PET-OMat-S (machine-learned potential) run on CoNi2CuAl4 in P4mm, no. 99, neutral nickel on the aluminum site (next to 6 Al, 4 Cu and 4 Ni), 32-atom cell, from the pure elements finished: energy of formation = 0.5 eV